Computed values

PET-OMat-S (machine-learned potential) gives TiPtCoAl (P4mm) (remark: without LO-TO splitting) a highest phonon wavenumber at q = 0 (without LO–TO splitting) of 348 cm-1. GGA-PBEsol gives Mo₃Ni (Pm-3m, no. 221) (remark: without LO-TO splitting) a highest phonon wavenumber at q = 0 (without LO–TO splitting) of 268 cm-1.